First-principles data

second transition state in the aqueous cleavage of the Si-O bond of Si(OH)3-OAs(OH)2 (a cluster model of arsenic-doped oxide) by two HF, 3 further explicit waters, etchant at 1 mol/L, its parts already together, associative path; at this point: 2 H transfers
functional: B3LYP-D4/C-PCM
Si(central)–O(leaving) bond length: 1.794 angstrom
imaginary frequency magnitude: 636 cm⁻¹

intermediate of the gas-phase ligand exchange Cu(acac)2 + SiCl4 → Cu(acac)Cl + SiCl3OC(CH3)(CHC(CH3)(O)), doublet, with both the old and the new bonds; acac: acetylacetonate
functional: ωB97X-D3(BJ)
d(Si–O) for the bond formed by the reaction: 1.69 angstrom
Mayer bond order (MBO) of the Si–O bond created during the reaction: 0.97

first intermediate in the aqueous cleavage of the Si-O bond of SiF3-OHf(OH)3 (a cluster model of a silicate of Hf) by OH⁻, 3 further explicit waters, etchant at 1 mol/L, associative path; at this point: adduct
functional: B3LYP-D4/C-PCM
Si(central)–O(leaving) bond length: 1.621 angstrom

first transition state in the aqueous cleavage of the Si-O bond of Si(OH)3-OH by H3PO4, 6 further explicit waters, etchant at 1 mol/L, associative path; at this point: Si-O forms
functional: B3LYP-D4/C-PCM
Si(central)–O(leaving) bond length: 1.669 angstrom
imaginary frequency magnitude: 117 cm⁻¹
length of the partially formed Si-O bond: 2.178 angstrom
angle between the incoming and leaving groups at the reaction center: 80 °

first transition state in the aqueous acid hydrolysis of the Si-O bond of Si(OSiH3)(OH)2-OH (a cluster model of SiO2) with H3O⁺, 3 further explicit waters, etchant at 1 mol/L, associative path; at this point: Si-O forms and H transfer
functional: B3LYP-D4/C-PCM
Si(central)–O(leaving) bond length: 1.770 angstrom
imaginary frequency magnitude: 469 cm⁻¹
length of the partially formed Si-O bond: 1.980 angstrom
angle between the incoming and leaving groups at the reaction center: 177 °

first transition state in the aqueous cleavage of the Si-O bond of SiF3-OHf(OH)3 (a cluster model of a silicate of Hf) by F⁻, 3 further explicit waters, etchant at 1 mol/L, associative path; at this point: Si-F forms
functional: B3LYP-D4/C-PCM
Si(central)–O(leaving) bond length: 1.572 angstrom
imaginary frequency magnitude: 109 cm⁻¹
length of the partially formed Si-F bond: 2.340 angstrom
angle between the incoming and leaving groups at the reaction center: 84 °

intermediate 1 in the scission of the Si-O bond of SiO2 (cluster model SiF3-OSiH3) by the HF2⁻ anion in an aqueous medium, 1 further explicit water, etchant at 1 mol/L, associative path; at this point: adduct
functional: B3LYP-D4/C-PCM
Si(central)–O(leaving) bond length: 1.667 angstrom

fourth transition state in the aqueous cleavage of the Si-O bond of Si(OSiH3)3-OH (a cluster model of SiO2) by water (helped by H2PO4⁻), 3 further explicit waters, etchant at 1 mol/L, associative path; at this point: Si-O breaks
functional: B3LYP-D4/C-PCM
Si(central)–O(leaving) bond length: 2.341 angstrom
imaginary frequency magnitude: 101 cm⁻¹